First-principles data

Task: estimate the GGA-PBEsol result for galena (PbS) (space group Fm-3m).
Answer: a-axis lattice constant 5.901 angstrom
Experiment gives it a = 5.95 Å (rock salt).